Calculated properties

| compound | symmetry | method | Bader volume averaged over Ra sites [Å3] | Bader volume averaged over Tc sites [Å3] | Bader volume averaged over P sites [Å3] |
|---|---|---|---|---|---|
| P2RaTc2 | I4/mmm | r2SCAN | 29.2 | 17.0 | 21.3 |